{"compound": "Ti2CrFe", "space_group": "Fm-3m", "method": "PBEsol", "E_f [eV/atom]": -0.17}
{"compound": "LaYAgAl", "space_group": "P4mm", "method": "PET-MAD-S 1.6 (machine-learned potential)", "E_f [eV/atom]": -0.38}
{"compound": "BaSrPCl", "space_group": "R3m", "method": "PET-MAD-S 1.6 (machine-learned potential)", "bulk modulus B [GPa]": 28}
{"compound": "Ca6Te2Se3", "space_group": "C2/m", "method": "r²SCAN", "E_f [eV/atom]": -1.90}
{"compound": "Hg2ZnSeTe2", "space_group": "Imm2", "system": "at 3 GPa", "method": "r²SCAN", "remark": "without LO-TO splitting", "highest Γ-point phonon frequency [cm^-1]": 194}
{"compound": "BaLaN4", "space_group": "C2", "method": "SCAN+rVV10", "average DOS within approximately ±0.2 eV of the Fermi level [states/eV per atom]": 0.532}
{"compound": "zirconium(IV) sulfide (ZrS2)", "space_group": "P63mc", "method": "rVV10", "wavenumber of the lowest-lying optical phonon at the Brillouin zone centre (negative if imaginary) [cm^-1]": 22.92}
{"compound": "PbS2", "space_group": "Fd-3m", "method": "HSE06", "calculated direct band gap [eV]": 1.219}
{"compound": "VCoSi", "space_group": "P-62m", "method": "SCAN", "total magnetic moment per atom [μ_B/atom]": 0.41}
{"compound": "indium orthoniobate (InNbO4)", "space_group": "Pnc2", "system": "+1.2% biaxial strain parallel to (001)", "method": "r²SCAN", "wavenumber of the lowest-lying optical phonon at the Brillouin zone centre (negative if imaginary) [cm^-1]": 125.9, "average high-frequency dielectric constant": 4.868, "directionally averaged long-wavelength refractive index": 2.206}
{"compound": "magnesium orthogermanate (Mg2GeO4)", "space_group": "Imma", "system": "+2% uniaxial deformation along [001]", "method": "HISS", "calculated direct band gap [eV]": 6.224, "energy relative to the unstrained structure [meV per atom]": 2.424, "σ (uniaxial, tension positive) [GPa]": 3.788, "experiment": "Mg2GeO4 (spinel, Fd-3m): optical gap = 5.1 eV (film, spectroscopic ellipsometry)"}
{"compound": "Ag2Sc4BiAsSe4", "space_group": "C222", "method": "LDA", "remark": "doubtful", "electron effective mass [mₑ]": 1.01}
{"compound": "Mg3Hg2O5", "space_group": "C2/m", "method": "HSE06", "E_f [eV/atom]": -1.59}
{"compound": "SrHfAs2O8", "space_group": "P-3m1", "method": "r²SCAN", "volume [Å³ per atom]": 15.1}
{"compound": "Cs3TeO4F", "space_group": "P-43m", "method": "r2SCAN+D4", "remark": "doubtful", "harmonic mean of the directional hole effective masses [mₑ]": 2.659}
{"compound": "CdHgZn2S4", "space_group": "P-42m", "method": "PET-OMAD-S (machine-learned potential)", "wavenumber of the lowest-lying optical phonon at the Brillouin zone centre (negative if imaginary) [cm^-1]": 41.92}
{"compound": "K3LuV2O8", "space_group": "P-3m1", "method": "LDA", "remark": "doubtful: it includes the strain energy of another functional's geometry", "E_f [eV/atom]": -2.87}
{"compound": "ScZrRuFe", "space_group": "F-43m", "system": "ε_biax = -2.25% in the (001) plane, all other strains zero", "method": "PBEsol", "wavenumber of the lowest-lying optical phonon at the Brillouin zone centre (negative if imaginary) [cm^-1]": 190.9}
{"compound": "ThSF2", "space_group": "Pmmn", "method": "HSE06", "remark": "without LO-TO splitting", "highest Γ-point phonon frequency [cm^-1]": 419}
{"compound": "Pt2Au3", "space_group": "R-3m", "method": "HSEsol", "average DOS within approximately ±0.2 eV of the Fermi level [states/eV per atom]": 0.338}
{"compound": "FeCo2AlC", "space_group": "P4/mmm", "system": "-1% biaxial strain parallel to (100)", "method": "r²SCAN", "average DOS within approximately ±0.2 eV of the Fermi level [states/eV per atom]": 0.406, "spin polarisation of the electronic states near the Fermi level [%]": -15.18, "largest single-site spin moment (m_max) [Bohr magnetons]": 2.042, "energy relative to the unstrained structure [meV per atom]": 3.026, "average in-plane stress (tensile positive) [GPa]": -4.877}
{"compound": "LaYPtPd", "space_group": "Amm2", "method": "AM05", "average DOS within approximately ±0.2 eV of the Fermi level [states/eV per atom]": 0.661, "mean Fermi speed [10⁵ m/s]": 4.736}
{"compound": "NiAgIn4", "space_group": "P4/mmm", "method": "LDA", "average DOS within approximately ±0.2 eV of the Fermi level [states/eV per atom]": 0.396}
{"compound": "B2 VFe", "method": "r²SCAN", "remark": "doubtful", "average DOS within approximately ±0.2 eV of the Fermi level [states/eV per atom]": 0.904, "mean Fermi speed [10⁵ m/s]": 3.670, "spin polarisation of the electronic states near the Fermi level [%]": 21.85, "largest single-site spin moment (m_max) [Bohr magnetons]": 2.417, "experiment": "ordered moment = 1.14 μB (CsCl type, ordered, for Fe, approximate, derived from sublattice moments of 80% ordered sample)"}
{"compound": "BaSrRu4P4", "space_group": "Cmmm", "method": "HSE12+SOC", "volume [Å³ per atom]": 18.9}
{"compound": "AlSeH", "space_group": "P1", "method": "r2SCAN+D3(BJ)", "remark": "doubtful", "unit cell dimension c [Å]": 10.59}
{"compound": "LaPdCu2", "space_group": "R3m", "method": "PBEsol", "remark": "without LO-TO splitting", "highest Γ-point phonon frequency [cm^-1]": 227}
{"compound": "Ti4S7Te", "space_group": "R3m", "method": "HSE06", "wavenumber of the lowest-lying optical phonon at the Brillouin zone centre (negative if imaginary) [cm^-1]": 77.75}
{"compound": "AgCuHgSiS4", "space_group": "I-4", "method": "PET-MAD-S 1.6 (machine-learned potential)", "E_f [eV/atom]": -0.47}
{"compound": "FeSi-type RuSi", "space_group": "P213", "system": "+1% uniaxial strain along [110]", "method": "HSE06", "remark": "without LO-TO splitting", "highest Γ-point phonon frequency [cm^-1]": 460}
{"compound": "MgPb3Sn2Te6", "space_group": "C2/m", "method": "PBEsol", "bulk modulus B [GPa]": 46}
{"compound": "CsZnSb", "space_group": "F-43m", "method": "LDA", "volume [Å³ per atom]": 32.1}